Simulation summary

We ran hybrid DFT (HSE06) on trigonal Ga2 O6 Sc1 Y1 (space group P3̄, trigonal) and found that its excess enthalpy over a mechanical mixture of P63cm YGaO₃ and P63cm ScGaO₃ is -1.168 meV atom⁻¹.